- hexagonal Sc₂CAs [P6₃/mmc, no. 194]: LDA N(E) within ~0.2 eV of EF 0.252 states/eV per atom
- Sr4Sn2Si3Ge [Cm]: r²SCAN formation energy per atom -0.55 eV atom⁻¹
- TiPdNiAl [F-43m]: OFR2 average volume per atom 13.7 Å^3/atom
- tetragonal ordered AlAs₀.₅Sb₀.₅ [I-42d, no. 122], biaxially strained by -1.2% in the (001) plane: DD-r²SCANH calculated band-gap energy 1.92 eV
- K5H4Cl [Immm], on the lattice of Rb5H4Cl: GGA-PBEsol calculated band-gap energy 3.31 eV
- tetragonal Lu₂CrO₆ [I-42m, no. 121]: B1WC calculated minimum vertical band gap 3.987 eV
- trigonal Mg₂CdZn₃O₆ [P3m1, no. 156]: r²SCAN formation energy per atom -1.94 eV atom⁻¹
- orthorhombic Mg₂HgSTe₂ [Imm2, no. 44]: mBEEF formation energy per atom -0.83 eV atom⁻¹
- monoclinic AcInSe₂ [P2₁/m, no. 11]: HSE06 calculated minimum vertical band gap 2.133 eV
- rhombohedral CuAl₄InO₈ [R3m, no. 160]: r²SCAN (remark: without LO-TO splitting) highest-frequency Γ mode without LO–TO splitting 757 cm⁻¹
- tetragonal Ta₃NbV₂C₆ [P4mm, no. 99]: PET-OMat-S (machine-learned potential) (remark: without LO-TO splitting) highest-frequency Γ mode without LO–TO splitting 712 cm⁻¹
- KLaTe2 [R-3m]: GGA-PBEsol formation energy per atom -1.45 eV atom⁻¹